{"compound": "RbVP2S7(10-1) slab", "space_group": "C2", "system": "terminated by P over S, from the bulk band edges", "method": "HSE06", "EA [eV]": 3.98}
{"compound": "ZnSc2O4", "space_group": "Fd-3m", "system": "(100) surface, ending in half a plane of Zn over Sc2O4, from the bulk band edges", "method": "HSE06", "EA [eV]": 1.73}
{"compound": "Na2Cr2O7 (sodium dichromate)", "space_group": "P-1", "system": "(001) face, terminated by Na over NaO, from the bulk band edges", "method": "r2SCAN", "EA [eV]": 3.76}
{"compound": "ilmenite-type zinc metasilicate(0001) slab", "system": "terminated by Zn over 3 O, from the bulk band edges", "method": "r2SCAN", "EA [eV]": 1.44}
{"compound": "tetragonal scheelite lutetium niobate(112) slab", "system": "terminated by O over 2 O, from the bulk band edges", "method": "r2SCAN", "EA [eV]": 3.60}
{"compound": "magnesium zinc zirconium oxide MgZnZrO4", "space_group": "Imma", "system": "(001) face, terminated by Zr2O4 over Zn, from the bulk band edges", "method": "HSE06", "EA [eV]": 1.92}
{"compound": "ordered Sr0.75Ca0.25O(201) slab", "space_group": "Cmmm", "system": "terminated by Sr3CaO4 over Sr3CaO4, from the bulk band edges", "method": "r2SCAN", "EA [eV]": 0.22}
{"compound": "BaSnS3", "space_group": "Pnma", "system": "(112) surface, ending in half a plane of S over half a plane of S and 2 S, from the bulk band edges", "method": "r2SCAN+rVV10", "EA [eV]": 4.63}
{"compound": "KPO2F2 (potassium difluorophosphate)", "space_group": "Pnma", "system": "(001) face, terminated by 2 F over K, from the bulk band edges", "method": "r2SCAN", "EA [eV]": 1.27}
{"compound": "calcium vanadium oxide CaV2O4", "space_group": "C222_1", "system": "(001) face, terminated by O over V, from the bulk band edges", "method": "HSE06", "EA [eV]": 2.34}
{"compound": "barium hafnium tin oxide Ba2HfSnO6", "space_group": "Fm-3m", "system": "(100) face, terminated by HfSnO4 over Ba2O2, from the bulk band edges", "method": "HSE06", "EA [eV]": 0.86}
{"compound": "lanthanum copper oxide LaCu2O4", "space_group": "I4_1/a", "system": "(211) face, terminated by O over LaO, from the bulk band edges", "method": "HSE06", "EA [eV]": 4.34}